Calculations on an O atom (in C4H10AlO; bonded to C and Al, and to Hf of the surface) of the adsorbed product of the step O-H* + AlMe2(OiPr) → O-AlMe(OiPr)* + CH4 on hydroxylated monoclinic HfO2(-111) slab carrying 2.3 terminal OH groups, 2.3 bridging OH groups and 2.3 H2O molecules per square nanometer of surface (at a coverage of 0.76/nm²) with r²SCAN on r²SCAN+rVV10 geometries (remark: the product may have lower forms) yield a Bader atomic charge q(O) in the electronic ground state of -1.35 e, a Bader charge on O in the core-hole state, including the charge of the hole of -0.79 e and a number of electrons gained by the adsorbate on core-hole formation from Bader analysis, which overestimates the charge transfer of 0.17.

With r2SCAN, we obtain for the Si–Sr complex (Si_Zr–Sr_Zr) in monoclinic zirconium(IV) oxide (space group P21/c) (charge -2, atom: O with 1 Si at 1.61 Å, 1 Zr at 2.22 Å and 1 Sr at 2.43 Å, 1.6 Å from the defect) a ground-state q_Bader(O) of -1.51 e and a Bader charge difference Δq of O (defective minus pristine crystal) of -0.21 e.

With r2SCAN, we obtain for Hf on Y's site next to interstitial O in cubic Y2O3 (space group Ia-3) (charge +1, on the Y site with 6 O at 2.25 to 2.33 Å) an O Bader charge (one atom, 3.1 Å from the defect center) of -1.43 e, an Y Bader charge (one atom, 3.3 Å from the defect center) of 2.21 e, an O Bader charge (one atom, 3.5 Å from the defect center) of -1.45 e, an Y Bader charge (one atom, 3.7 Å from the defect center) of 2.20 e, an O Bader charge (one atom, 3.8 Å from the defect center) of -1.46 e and an O Bader charge (one atom, 3.9 Å from the defect center) of -1.46 e.

With r2SCAN, we obtain for the Zn–Zr complex (Zn_In–Zr_In) in bixbyite diindium trioxide (space group Ia-3) (charge state 0, on the In site with 6 O neighbors at 2.18 Å and the In site with 6 O neighbors at 2.13–2.23 Å) an O Bader charge (one atom, 3.5 Å from the defect center) of -1.28 e, an O Bader charge (one atom, 3.6 Å from the defect center) of -1.28 e, an O Bader charge (one atom, 3.7 Å from the defect center) of -1.33 e, a mean Bader charge on 2 In atoms at 4.3 Å from the defect centre of 1.93 e and an In Bader charge (one atom, 4.9 Å from the defect center) of 1.93 e.

With r²SCAN on r²SCAN+rVV10 geometries, we obtain for a surface O atom (bonded to 2 Al, and to W of the adsorbate; accepting an H bond from O; level with the adsorbate-free surface's top heavy atom) beside the adsorbed product of the step O-H* + W(NtBu)2(NMe2)2 → O-W(NtBu)2(NMe2)* + HNMe2 on surface-hydroxylated (0001) α-Al2O3 (areal density of bridging OH = 15.3 nm⁻²) (at a coverage of 0.73/nm²) (remark: the product may have lower forms) a Bader atomic charge q(O) in the electronic ground state of -1.46 e and a Bader charge on O in the core-hole state, including the charge of the hole of -0.87 e.

Calculations on the N–vacancy complex (N_O–V_O) in rhombohedral perovskite lanthanum aluminium oxide (in the q = -1 charge state) with r2SCAN yield an O Bader charge (one atom, 3.0 Å from the defect center) of -1.58 e, an Al Bader charge (one atom, 3.1 Å from the defect center) of 1.94 e, an O Bader charge (one atom, 3.1 Å from the defect center) of -1.57 e, a La Bader charge (one atom, 3.4 Å from the defect center) of 2.10 e, a net Bader charge of one lanthanum atom located 3.5 Å from the center of the defect, for the lower-valued of 2 kinds of site there of 2.04 e and a Bader charge of one La atom 3.5 Å from the defect center (higher value of the 2 types at that distance) of 2.10 e.

Calculations on an O atom (bonded to H and C, and to Ga of the surface; donating 2 H bonds to O) of intact adsorbed MeOH on OH-terminated β-Ga2O3(010) with 5.8 terminal and 5.8 bridging hydroxyls per nm² (at a coverage of 0.73/nm²) with r²SCAN on r²SCAN+rVV10 geometries yield a Bader atomic charge q(O) in the electronic ground state of -1.25 e, a Bader charge on O in the core-hole state, including the charge of the hole of -0.94 e and a number of electrons gained by the adsorbate on core-hole formation from Bader analysis, which overestimates the charge transfer of 0.17.

With r2SCAN, we obtain for vanadium (V, which isn't a vacancy) on Ti's site in tetragonal SrTiO3 (space group I4/mcm) (charge +1, atom: O with 1 V at 1.79 Å, 1 Ti at 2.15 Å and 4 Sr at 2.70 to 2.85 Å, 1.8 Å from the defect) a ground-state q_Bader(O) of -1.18 e and a Bader charge difference Δq of O (defective minus pristine crystal) of 0.13 e.

Calculations on a surface O atom (bonded to C of the adsorbate; 2.3 Å above the adsorbate-free surface's top heavy atom) beside reacted Cr(CO)6 (split into C4CrO4 (on Ir), CO2 (with O from the slab, with no bond to the surface) and CO (on Ir)) on p(2×2)-O/Ir(111) (0.25 ML, fcc hollow) (at a coverage of 0.98/nm²) with r²SCAN on r²SCAN+rVV10 geometries (remark: other products may be lower) yield a Bader atomic charge q(O) in the electronic ground state of -1.11 e and a Bader charge on O in the core-hole state, including the charge of the hole of -0.64 e.

With r²SCAN on r²SCAN+rVV10 geometries, we obtain for an O atom (bonded to As and 2 Ga of the surface) of reacted O3 (split into O2 (on As and Ga) and O (on As and Ga)) on bare In0.5Ga0.5As(110) (coverage 0.69 per nm²) (remark: the alloy is an ordered stand-in; other products may be lower) a Bader atomic charge q(O) in the electronic ground state of -1.23 e, a Bader charge on O in the core-hole state, including the charge of the hole of -0.79 e and a number of electrons gained by the adsorbate on core-hole formation from Bader analysis, which overestimates the charge transfer of 0.51.

With r²SCAN on r²SCAN+rVV10 geometries, we obtain for a surface O atom (bonded to H and Zn, and to Al of the adsorbate; 0.6 Å above the adsorbate-free surface's top heavy atom; one of 2 alike) beside intact adsorbed AlCl3 on hydroxyl-terminated wurtzite ZnO(0001) with bridging OH at a surface density of 5.6 nm⁻² (at a coverage of 0.92/nm²) (remark: the slab has an unscreened polarization field; partly dissociated, with a bond stretched by over 18%; at best metastable, as a reacted form is lower; a bond of the surface opens) a Bader atomic charge q(O) in the electronic ground state of -1.44 e and a Bader charge on O in the core-hole state, including the charge of the hole of -0.90 e.

With r²SCAN on r²SCAN+rVV10 geometries, we obtain for an O atom (in C4H10GaO3; bonded to 2 O) of the adsorbed product of the step O-GaEt2* + O3 → O-GaEt(CH2CH2-OOOH)* (earlier: GaEt3 binds at O-H and loses Et as C2H6) on α-cristobalite SiO2(101) surface with 4.9 single silanol groups per nm² (at a coverage of 0.61/nm²) (remark: the product may have lower forms) a Bader atomic charge q(O) in the electronic ground state of -0.12 e.

Calculations on an O atom (bonded to C, and to Ga of the surface) of intact adsorbed HCOOH on bare GaAs(110) (coverage 0.74 per nm²) with r²SCAN on r²SCAN+rVV10 geometries yield a Bader atomic charge q(O) in the electronic ground state of -1.25 e.

Calculations on an O atom (in CO; bonded to C, and to W of the surface; one of 2 alike) of the adsorbed product of the step Co(C5H5)(CO)* → Co(C5H5)* + CO* (earlier: CoCp(CO)2 dissociates at its bond to CO) on bare W(110) (coverage 0.88 per nm²) with r²SCAN on r²SCAN+rVV10 geometries (remark: the product may have lower forms) yield a Bader atomic charge q(O) in the electronic ground state of -1.18 e, a Bader charge on O in the core-hole state, including the charge of the hole of -0.78 e, a number of electrons gained by the adsorbate on core-hole formation from Bader analysis, which overestimates the charge transfer of 0.91 and a difference between the highest and lowest initial-state O 1s shifts of like atoms of 0.21 eV.

Calculations on the V_B–O complex in hexagonal niobium diboride (space group P6/mmm) (O adjacent to 1 B) with r2SCAN (remark: the real crystal is probably full of vacancies, unlike this ideal one) yield a net Bader charge of oxygen of -1.52 e and a QTAIM atomic basin volume of O of 9.2 Å³.

With r²SCAN on r²SCAN+rVV10 geometries, we obtain for an O atom (in C12H10Co2O6; bonded to C; 2.8 Å above the adsorbate-free surface's top heavy atom) of reacted dicobalt hexacarbonyl tert-butylacetylene (rearranged) on bare, unpassivated (10-10) AlN (at a coverage of 0.59/nm²) (remark: other products may be lower) a Bader atomic charge q(O) in the electronic ground state of -1.15 e.

With r²SCAN on r²SCAN+rVV10 geometries, we obtain for an O atom (bonded to O, and to Ga of the surface) of intact adsorbed O2 on bare, unpassivated (10-10) GaN (at a coverage of 1.01/nm²) a Bader atomic charge q(O) in the electronic ground state of -0.61 e.

Calculations on the La–Si complex (La_Hf–Si_Hf) in zircon-type hafnium(IV) silicate (in the q = -1 charge state) with r2SCAN yield an O Bader charge (one atom, 3.1 Å from the defect center) of -1.50 e, an O Bader charge (one atom, 3.2 Å from the defect center) of -1.57 e, an O Bader charge (one atom, 3.4 Å from the defect center) of -1.58 e, an O Bader charge (one atom, 3.5 Å from the defect center) of -1.50 e, an O Bader charge (one atom, 3.6 Å from the defect center) of -1.49 e and a mean Bader charge on 2 O atoms at 3.7 Å from the defect centre of -1.48 e.

Calculations on an O atom (bonded to 1 Ta at 1.86 Å and 1 Al at 1.91 Å with an angle of 109°; bonded to the added Ta; 4.1 Å into the amorphous Al2O3 from the electrode's outer plane) at Ta on Al's site (2.4 Å into the amorphous Al2O3 from the electrode's outer plane) in a stack of TaN(001)/a-Al2O3/TaN(001) stack with 4.8 extra O atoms per nm² with r2SCAN (remark: one small model of the interface; the stack has a lower, rebuilt form) yield a net atomic charge of O from Bader analysis of the ground state of -1.36 e and a number of screening electrons drawn onto the core-hole atom in states within roughly 1 eV of the Fermi energy of 0.01.

With r2SCAN, we obtain for the Zr–O complex (Zr_La–O_i) in hexagonal lanthanum sesquioxide (in the q = -1 charge state) an O Bader charge (one atom, 1.0 Å from the defect center) of -1.31 e, a mean Bader charge on 3 O atoms at 2.4 Å from the defect centre of -1.37 e, a mean Bader charge on 3 O atoms at 2.9 Å from the defect centre of -1.39 e, a mean Bader charge on 3 La atoms at 3.2 Å from the defect centre of 2.11 e, an O Bader charge (one atom, 3.2 Å from the defect center) of -1.39 e and an O Bader charge (one atom, 3.4 Å from the defect center) of -1.33 e.

With r2SCAN, we obtain for the Ga–H complex (Ga_Ge–H_i) in tetragonal germanium(IV) oxide (in the q = 0 charge state) an O Bader charge (one atom, 1.1 Å from the defect center) of -1.30 e, an O Bader charge (one atom, 1.7 Å from the defect center) of -1.29 e, an O Bader charge (one atom, 2.1 Å from the defect center) of -1.29 e, an O Bader charge (one atom, 2.3 Å from the defect center) of -1.30 e, a Ge Bader charge (one atom, 2.4 Å from the defect center) of 2.58 e and an O Bader charge (one atom, 2.6 Å from the defect center) of -1.30 e.

With r²SCAN on r²SCAN+rVV10 geometries, we obtain for a surface O atom (bonded to 3 Mo, and to Si of the adsorbate; 0.2 Å above the adsorbate-free surface's top heavy atom) beside reacted SiH2(NHtBu)2 (split into C8H21N2Si (on O) and H (on Mo)) on Mo(110), with half a layer of O in threefold hollows (2×1) (coverage 0.55 per nm²) (remark: other products may be lower) a Bader atomic charge q(O) in the electronic ground state of -1.42 e and a Bader charge on O in the core-hole state, including the charge of the hole of -0.92 e.

Calculations on the N–Ti complex (N_O–Ti_Hf) in hafnium zirconate (space group Pc) (polar o-phase, (001) planes stacked Hf/Zr/Hf/Zr, q = -1, O site with 2 × d(Hf–O) of 2.12–2.24 Å and 2 × d(Zr–O) of 2.15–2.26 Å) with r2SCAN yield a mean Bader charge on 2 O atoms at 2.2 Å from the defect centre of -1.29 e, an O Bader charge (one atom, 2.3 Å from the defect center) of -1.31 e, an O Bader charge (one atom, 2.4 Å from the defect center) of -1.28 e, a Zr Bader charge (one atom, 2.6 Å from the defect center) of 2.61 e, an O Bader charge (one atom, 2.6 Å from the defect center) of -1.32 e and a Hf Bader charge (one atom, 2.7 Å from the defect center) of 2.62 e.

Calculations on Ga on Ti's site next to Mg on Ti's site in rutile TiO2 (space group P42/mnm) (charge -3, atom: O with 1 Ti at 1.79 Å, 1 Ga at 1.93 Å and 1 Mg at 2.02 Å, 1.9 Å from the defect) with r2SCAN yield a ground-state q_Bader(O) of -1.21 e and a Bader charge difference Δq of O (defective minus pristine crystal) of -0.04 e.